## ZrTiN<sub>2</sub> (No. 123)
GGA-PBEsol results
formation energy from the elements: -1.89 eV/atom

## Ru<sub>2</sub>B<sub>3</sub> (No. 194), (10-10) slab, 10.0 Å slab
PET-MAD-S 1.6 (machine-learned potential) results
surface energy: 2.85 J m⁻²

## GeSi5N8 (R-3m), neutral Si vacancy (6-fold site), 28-atom cell, from the pure elements
PET-OMat-S (machine-learned potential) results
E<sub>f</sub>: 8.55 eV

## Zr<sub>4</sub>CrN<sub>5</sub> (No. 71), (010) slab, 9.0 Å slab
GGA-PBEsol results
total magnetic moment per atom: 0.27 μ_B/atom

## AlPO4 (I-4), neutral Al vacancy, under -1% of biaxial strain in the (001) plane, 30-atom cell, from the pure elements
r²SCAN results
remark: doubtful: it includes the strain energy of another functional's geometry
E<sub>f</sub>: 14.51 eV

## ScGaN<sub>2</sub> (No. 166)
PET-OMAD-S+D3(BJ) (machine-learned potential) results
formation energy from the elements: -1.24 eV/atom

## Cu<sub>2</sub>WP<sub>2</sub>Cl<sub>2</sub>, tungsten-site tantalum in a sheet, 1 of 4 replaced
r²SCAN results
energy of substitution: -1.15 eV

## Al<sub>2</sub>CS (No. 160), (11-20) slab, 5.2 Å slab
PET-OMAD-S+D3(BJ) (machine-learned potential) results
surface energy: 1.67 J m⁻²